Simulation summary

| Formula | System | Functional | Remark | Result |
|---|---|---|---|---|
| SiO2 on Si(001) | Si dangling bond (backed by three O) with B in place of the Si (charge 0; 3.3 Å into the amorphous SiO2 from the interface; nearest its centre are B at 0.0 Å, O at 1.4 Å and O at 1.4 Å) in a stack | PBEsol on HSE06 geometries | atoms' shifts narrowly missed their lab check; one small model of the interface | initial-state O 1s binding energy shift due to the defect, for a single atom 3.4 Å from the defect centre 0.03 eV; initial-state O 1s binding energy shift due to the defect, for a single atom 3.6 Å from the defect centre 0.05 eV; initial-state Si 2p binding energy shift due to the defect, for a single atom 3.7 Å from the defect centre 0.02 eV; initial-state O 1s binding energy shift due to the defect, for a single atom 3.7 Å from the defect centre 0.03 eV; initial-state O 1s binding energy shift due to the defect, for a single atom 3.8 Å from the defect centre 0.10 eV; initial-state O 1s binding energy shift due to the defect, for a single atom 4.0 Å from the defect centre 0.04 eV |
| thermal ALD of Mo on Mo(110) from MoO2Br2, then NH3 | doses: 10 Pa for 2 s then 100 Pa for 10 s, with 5 s purges | a mean-field microkinetic model on rev-vdW-DF2 (worse than guessing on published processes) | this model missed its lab check; saturation is unsure, as dense layers rebuild the surface; no growth of Mo, with solid MoO2 favoured; that may be false, as this functional puts deposition too far uphill | net Mo loading per cycle at T = 400 °C 0.00 atoms/nm² |